compound & symmetry & system & theory & result \\
\hline
NaMnAsO4 & I-4 & spins up-up-down & PBEsol+SOC & net spin moment 0.2 μ_B/atom \\
TaIr$_2$Co & Amm2, no. 38 & - & r2SCAN & E$_{form}$ -0.5 eV per atom \\